Task: estimate the LDA result for Sc2In2GaN5 [Imm2, no. 44].
Answer: atomic volume 11.2 Å3/atom

Task: estimate the optB86b-vdW result for LaYAl2O6 [I-42m, no. 121] (uniaxial strain ε = -4.5% along [001]) (remark: doubtful).
Answer: hole conductivity effective mass (directional harmonic mean) 1.918 m_e